Computed values

NbMo2SSe5 [Cm], two-dimensional structure, 1L by vdW-DF2 → work function 5.7 eV
MnPd5Bi [P4/mmm], neutral Mn vacancy, 28-atom cell by DFT (PBEsol) → mean radial displacement of the defect's first coordination shell (positive outward) -0.022 Å, maximum host-atom displacement 0.037 Å
ordered Ta0.125Nb0.875As0.125P0.875 [P2], neutral niobium vacancy defect (Vac_Nb) (site 3 of 5), 32-atom host supercell by HSE06 hybrid DFT → electronic density of states near the Fermi level (within about 0.4 eV) 0.312 states/eV per atom
8H-ZnS, ruthenium incorporated on the zinc sublattice (Ru_Zn) (site 2 of 4), sublattice concentration 1/24 by rMS-RPBEl → calculated widest gap in the density of states around EF 0.424 eV, calculated E_LUMO − E_HOMO 0.000 eV [measured: undoped ZnS (8H, P63mc): band gap 3.83 eV]
Hf2Pt3S7Se3 [Cm] by r2SCAN+D3(BJ) (remark: doubtful) → CBM effective mass 0.84 mₑ
Ba3ScZr2O9 [P-3m1], strontium incorporated on the barium sublattice (Sr_Ba) (site 2 of 2), sublattice concentration 1/6 by MACE-MPA-0 (machine-learned potential) → ΔE_sub 0.0 eV
SrHfB2C2 [P-3m1] by DFT (PBEsol) → wavenumber of the lowest-lying optical phonon at the Brillouin zone centre (negative if imaginary) 133.6 1/cm
Y2ZrZn3 [P-3m1], (10-10) face, 4.2 Å thick layer by DFT (PBEsol) → work function 3.2 eV
ordered In0.125Ga0.875As [Pm], neutral arsenic vacancy defect (Vac_As) (site 8 of 8), 32-atom cell, μi = μi(pure element) by HSE06 hybrid DFT (remark: doubtful: it includes the strain energy of another functional's geometry) → formation energy E_f 3.7 eV
Al2B4N3P3 [C222], neutral phosphorus vacancy defect (Vac_P) (next to 4 B), 48-atom host supercell by TASK → calculated E_LUMO − E_HOMO 0.000 eV
Al8P5Sb3 [Amm2] by DFT (PBEsol) → calculated widest gap in the density of states around EF 0.578 eV, calculated E_LUMO − E_HOMO 0.578 eV
Ti2Ni2Ga [P4/mbm] by DFT (PBEsol) → formation energy from the elements -0.5 eV per atom
BaZnGa2Al [I-4m2] by r2SCAN meta-GGA → electronic density of states near the Fermi level (within about 0.4 eV) 0.317 states/eV per atom
Mg4AgAu5InHg [P2/m] by DFT (PBEsol) → electronic density of states near the Fermi level (within about 0.4 eV) 0.251 states/eV per atom, maximum zone-centre vibrational frequency of the computational cell 258.6 1/cm, ΔE_mix vs. P2/m Mg4Ag6InHg and P2/m Mg4Au6InHg -12.94 meV/atom
LaScNi10 [Pmmm], neutral B interstitial, 24-atom cell by r2SCAN meta-GGA → electronic density of states near the Fermi level (within about 0.4 eV) 0.883 states/eV per atom, spin polarisation of the electronic states near the Fermi level -43.30 %, net spin magnetic moment per cell 5.908 μB, maximum spin magnetic moment on a single atom 0.552 μB
Cu3Au-type Pt3In, iridium incorporated on the platinum sublattice (Ir_Pt), sublattice concentration 1/24 by r2SCAN+SOC → electronic density of states near the Fermi level (within about 0.4 eV) 0.673 states/eV per atom